First-principles data

amorphous In-Zn oxide (In:Zn = 1:3), O atom (bonded to 4 Zn; 3.02 Å from the defect) at an O vacancy holding one H (charge -1; as H on metal; the missing O was bonded to 4 Zn; nearest metals Zn at 1.3 Å, Zn at 1.7 Å, Zn at 1.7 Å, Zn at 2.8 Å and In at 3.3 Å) by DFT (r2SCAN) (remark: such values missed their lab check; a learned potential made the glass; it may ionize in a larger cell; metals trap two of the electrons, and in HSE06 such forms are almost never as stable as charge +1; includes a lasting rearrangement of the glass) => ¹⁷O quadrupole coupling C_Q (eQV_zz/h) 2.64 MHz, electric field gradient asymmetry parameter 0.85
In DB (neighbors: 2 As, 1 O) near the HfO<sub>2</sub>/InAs(001) interface (In-terminated InAs), 0.3 Å into the InAs from interface 1, the upper cation-terminated (001) face of InAs against HfO2, total charge +1, reaction: In-H + H in a bond of the channel → bare In + H2 by HSE06 + transition-state theory with a kT/h prefactor (remark: one path at one site in one model; the bonds that change differ from those named; not checked against measurements) => log10 of the forward rate constant (s⁻¹) from the ZPE-corrected barrier at 125 °C 3.3, log10 of the forward rate constant (s⁻¹) from the ZPE-corrected barrier at 400 °C 7.4, log10 of the ZPE-corrected reverse rate constant in s⁻¹ at 125 °C 2.1, log10 of the ZPE-corrected reverse rate constant in s⁻¹ at 400 °C 6.7